DFT results

triclinic Ba16GdSc15O40 [No. 1]; DFT (r2SCAN); density ρ 5.33 g/cc; decomposition energy ΔE_d (compound minus competing phases) 56 meV/atom; crystal binding energy relative to isolated atoms 6.31 eV/atom
hexagonal Ti3Cr2Ge3(0001) surface [No. 193]; DFT (r2SCAN); surface formation energy 1.54 J/m^2
BiAlTeO6 [P312]; DFT (r2SCAN); total magnetic moment per atom 0.00 Bohr magnetons per atom
monoclinic Mg2ScO2(BO3) [No. 10]; DFT (r2SCAN); mean atomic volume 10.0 Å3/atom
monoclinic CsRbZn8Sb2Te6O32 [No. 3]; DFT (r2SCAN); K_0 109 GPa
MnIr2 [Cm]; r2SCAN, from the Fermi surface; mean plasma frequency 3.51 eV
tetragonal Zn4PSe2I [No. 121]; hybrid DFT (HSE06); computed electronic band gap 2.30 eV
Nd4Si2PO8Cl [P21/m]; DFT (r2SCAN); formation enthalpy -3.20 eV/atom
LiNbO3-type MgSnO3; hybrid DFT (HSE06); computed direct gap E_g^dir 4.36 eV; computed E_g^SOC 4.23 eV; density ρ 5.73 g/cc; decomposition energy ΔE_d (compound minus competing phases) 13 meV/atom [expt.: MgSnO3 (phase not stated): optical gap 3.38 eV (film, direct allowed, spray-deposited from 1:1 Mg:Sn solution, annealed at 500 C, Tauc plot)]
rhombohedral ZnGe8N10 [No. 148]; DFT (r2SCAN); total magnetic moment per atom 0.00 Bohr magnetons per atom
NiCuZn2 [Fm-3m]; DFT (r2SCAN); density ρ 8.76 g/cc; decomposition energy ΔE_d (compound minus competing phases) 14 meV/atom; crystal binding energy relative to isolated atoms 3.03 eV/atom; density of states at the Fermi energy 0.37 per eV per atom
tetragonal AgCuZnSiTe4 [No. 82]; hybrid DFT (HSE06); total magnetic moment per atom 0.00 Bohr magnetons per atom
Cs2HfI6 [Fm-3m], Te on I's site; the study of a defect (r2SCAN+rVV10, against HSE06's band edges); ΔH_f of the defect at E_F = E_VBM + E_g/2 in its most favorable growth limit 1.27 eV
Mg5CdS6 [C2/m]; DFT (r2SCAN); K_0 80 GPa
TlBa2AlS4 [Pnma]; r2SCAN+rVV10; formation enthalpy -1.77 eV/atom
LaSbN2 [Cc]; hybrid DFT (HSE06); computed electronic band gap 1.67 eV